DFT results

rev-vdW-DF2 predicts that LuIrC (space group P42/mmc) has a density of 13.59 g/cm³ and a states at Fermi level of 0.313 per eV per atom. r2SCAN+rVV10 gives FeCN2 (space group P6_3/mmc) a density of 3.96 g/cm³ and a cohesive energy of 5.55 eV/atom. Experiment gives Ni3N (hexagonal, P6322) a density of 7.66 g/cm³. r2SCAN meta-GGA predicts that Ni3N (space group P6322) has a density of 8.22 g/cm³, an energy above competing phases of 31 meV/atom, a cohesive energy of 4.66 eV/atom and a states at Fermi level of 0.53 per eV per atom. r2SCAN meta-GGA gives NiPaP (space group P-6m2) a density of 10.62 g/cm³, an energy above competing phases of -124 meV/atom, a cohesive energy of 5.98 eV/atom and a states at Fermi level of 0.21 per eV per atom. Experiment gives FeAs (Pnma) a density of 7.83 g/cm³. r2SCAN meta-GGA predicts that westerveldite (FeAs) has a density of 7.75 g/cm³, an energy above competing phases of 0 meV/atom, a cohesive energy of 3.87 eV/atom and a states at Fermi level of 0.07 per eV per atom. r2SCAN+rVV10 gives SnWO3 (space group P-1) a density of 7.59 g/cm³ and a cohesive energy of 5.88 eV/atom. r2SCAN+rVV10 predicts that GaBa2LiS4 (space group P2_1/m) has a density of 4.03 g/cm³, an energy above competing phases of -8 meV/atom and a cohesive energy of 4.53 eV/atom. r2SCAN meta-GGA gives Be3Cu2Mg (space group R3m) a density of 4.63 g/cm³, an energy above competing phases of 49 meV/atom, a cohesive energy of 3.57 eV/atom and a states at Fermi level of 0.17 per eV per atom. r2SCAN meta-GGA gives Cu4Li4O5 (space group I4mm) a density of 4.45 g/cm³, an energy above competing phases of 104 meV/atom, a cohesive energy of 4.00 eV/atom and a states at Fermi level of 0.08 per eV per atom. r2SCAN+U predicts that KMnAlO4 (space group P2/m) has a density of 3.49 g/cm³. r2SCAN+U predicts that NaLaVO4 (space group I4mm) has a density of 5.18 g/cm³. In the lab, TlBr (Pm-3m) shows a density of 7.54 g/cm³ and a cohesive energy of 2.4 eV per atom. r2SCAN+rVV10 gives TlBr (space group P2_12_12_1) a density of 7.19 g/cm³, an energy above competing phases of 30 meV/atom and a cohesive energy of 2.84 eV/atom.